Crystal, Functional, Shortest distance across [Å], Interface dipole [eV]
cubic GeTe(100) covered by orthorhombic SrNbO₃(010), r2SCAN+rVV10, 2.94, -1.49